When AgCuCdSiS4 [I-4] is calculated with HSE06+D3, the computed band gap is 2.28 eV.
When YTa3O9 [P21/m] is calculated with DD-RSH-CAM with spin-orbit coupling, the computed band gap is 5.95 eV.
When TiSr3O5 [P4/ncc] is calculated with r²SCANh, the computed band gap is 4.67 eV.
When TlKCO3 [C2/c] is calculated with hybrid DFT (HSE06), the computed band gap is 4.50 eV.